{"compound": "MnFe3N4", "space_group": "P-43m", "method": "DFT-r2SCAN", "ΔH_f [eV per atom]": -0.22}
{"compound": "CoAu₂Mo₂Te₅", "space_group": "P2₁/m", "method": "r2SCAN+rVV10", "remark": "the magnetic order is undecided", "net magnetization [Bohr magnetons per atom]": 0.00}
{"compound": "CdIn₂GeAs₄", "space_group": "I-42m", "method": "r2SCAN+rVV10", "net magnetization [Bohr magnetons per atom]": 0.00}
{"compound": "TiTaO₄", "space_group": "P-42₁m", "system": "bands: r2scan, kelvin: 600", "method": "r2SCAN+DMFT on the frontier bands at 600 K, paramagnetic", "frontier-band DMFT gap in the paramagnetic phase [eV]": 1.5, "lasting local magnetic moment from dynamical mean-field theory for the frontier bands [μB]": 1}
{"compound": "S₆O₁₈", "space_group": "R-3", "method": "r2SCAN+D4", "G [GPa]": 5, "Young's modulus of elasticity [GPa]": 14}
{"compound": "Ti4Cr2SiC5", "space_group": "P63/mmc", "method": "DFT-r2SCAN", "G [GPa]": 152, "Young's modulus of elasticity [GPa]": 362}
{"compound": "MnRu2", "space_group": "Cmcm", "method": "DFT-PBEsol", "ΔH_f [eV per atom]": 0.02}
{"compound": "La₂AlSe₅", "space_group": "Cm", "method": "PET-MAD, harmonic, on a structure that the potential relaxed and DFT didn't", "lowest zone-center optical phonon frequency (MLIP, imaginary shown as negative) [1/cm]": 29, "ω_max(Γ) (MLIP, no LO-TO splitting) [1/cm]": 404, "lowest vibrational wavenumber among modes that double the unit cell (machine-learned force field, negative when imaginary) [1/cm]": 23, "imaginary soft-mode frequency from an ML potential (most negative value, 0 if none) [1/cm]": 0, "MLIP maximum phonon frequency [1/cm]": 418, "average phonon frequency from a machine-learning interatomic potential [1/cm]": 144}